Simulation summary

Compound; System; Theory; Largest carbon–chromium–oxygen bond angle [°]
gaseous Cr(CO)5(OH2)⁺; doublet, cation of: aquapentacarbonylchromium; ωB97X-D3(BJ); 180